Computed values

At the hybrid DFT (HSE06) level, MgCdTi2N4 (Pc) (remark: doubtful: the cell and its end members may not have kept one structure) shows an energy of mixing from CdTiN2 and MgTiN2 in the Pna21 structure of 19.05 meV/atom.